First-principles data

formula & space group & theory & result \\
\hline
lithium tetraselenophosphate & P-43m & r2SCAN+rVV10 shifted to the HSE06 gap & n$_{∞}$ 1.90; ion-clamped dielectric constant 3.60; index of refraction n for 589 nm light 1.96; Abbe number 20; photon energy hν at the 1 per micron onset of direct absorption 3.81 eV; theoretical onset–gap separation (E$_{onset}$ − E$_{gap}$) 0.82 eV \\
Cl$_{8}$IrNa$_{2}$Tl & P2/m & r2SCAN & band gap E$_{g}$ neglecting spin-orbit coupling (r2SCAN) 0.94 eV \\